DFT results

α-cristobalite SiO2(101) with 4.9 single silanols per nm², band of the symmetric Ir-C stretch of CH bonded to two C and Ir (mixed with the skeletal bend at CH bonded to two C and Ir; one mode per cell) at the reacting site after the step O-H* + Ir(EtCp)(cod) → O-Ir(cod)* + EtCpH (cod = 1,5-cyclooctadiene), 1.6 nm² cell / r2SCAN+rVV10 (remark: the product may have lower forms) / d_avg of the bonds involved in the stretching mode 2.075 Å / Cartesian force constant of the bonded pair projected onto the bond axis 9.5 eV/Å² / band composition (share of the assigned motion) 38 %